{"compound": "MoC(104) surface", "space_group": "Amm2", "method": "r2SCAN", "surface energy γ [J/m^2]": 3.51}
{"compound": "Pd12Co3Ti4Sc(101) surface", "space_group": "P4mm", "method": "r2SCAN", "surface energy γ [J/m^2]": 2.13}
{"compound": "Sc5Hf3Ni8", "space_group": "Pm-3m", "system": "(321) surface, no spin", "method": "PBEsol", "surface energy γ [J/m^2]": 1.74}
{"compound": "InFe3O6(10-1) surface", "space_group": "Pc", "method": "r2SCAN", "surface energy γ [J/m^2]": 1.29}
{"compound": "Cr6La6O17(31-2) surface", "space_group": "C2", "method": "r2SCAN+U", "surface energy γ [J/m^2]": 1.42}
{"compound": "Bi4In3HgLi(111) surface", "space_group": "P-43m", "method": "r2SCAN+rVV10", "surface energy γ [J/m^2]": 0.45}
{"compound": "Al2CoMn(101) surface", "space_group": "I4/mmm", "method": "r2SCAN", "surface energy γ [J/m^2]": 1.86}
{"compound": "RaSiF6(110) surface", "space_group": "F-43m", "method": "r2SCAN", "surface energy γ [J/m^2]": 0.26}
{"compound": "Mg5P3(0001) surface", "space_group": "R-3m", "method": "r2SCAN+rVV10", "surface energy γ [J/m^2]": 0.65}
{"compound": "Co2MnAs(110) surface", "space_group": "I-4", "method": "r2SCAN", "surface energy γ [J/m^2]": 0.93}
{"compound": "CdAg2SiSeS3(110) surface", "space_group": "Cm", "method": "r2SCAN", "surface energy γ [J/m^2]": 0.44}
{"compound": "Ni6Si2B", "space_group": "P-62m", "system": "(10-10) surface, no spin", "method": "r2SCAN", "surface energy γ [J/m^2]": 2.34}
{"compound": "Rh2Y3Sb3(102) surface", "space_group": "P2_1/m", "method": "r2SCAN", "remark": "perhaps lowered by a distortion", "surface energy γ [J/m^2]": 1.12}
{"compound": "NbSc3Ag6NdKO12(2-1-11) surface", "space_group": "P312", "method": "r2SCAN", "remark": "perhaps lowered by a distortion", "surface energy γ [J/m^2]": 0.86}
{"compound": "KBe5Al4B11O28", "space_group": "P2", "system": "(101) surface", "method": "r2SCAN", "surface energy γ [J/m^2]": 1.45}
{"compound": "MnGeSb2", "space_group": "I-42d", "system": "(213) surface", "method": "r2SCAN+rVV10", "remark": "may be polar", "surface energy γ [J/m^2]": 0.75}